DFT results

Formula & Space group & System & Method & Result \\
\hline
Pt$_2$LaZn intermetallic & P4/mmm & - & vdW-DF & density of states within about 0.2 eV of the Fermi level 0.402 states/eV per atom; mean Fermi velocity 6.390 10⁵ m/s \\
Ti2WMoSi4 & Pm & - & WC & density of states within about 0.2 eV of the Fermi level 0.548 states/eV per atom \\
TaMo intermetallic & Cmmm & +2.25% (100) biaxial strain, out-of-plane dimension fixed & r2SCAN & density of states within about 0.2 eV of the Fermi level 0.762 states/eV per atom; mean Fermi velocity 6.240 10⁵ m/s \\
ruthenium nickel phosphide (Ru$_3$Ni$_3$P$_4$) & Pmm2 & - & revPBE & density of states within about 0.2 eV of the Fermi level 0.561 states/eV per atom; spin polarisation near the Fermi level -8.34 %; largest spin moment on one atom 0.249 μB \\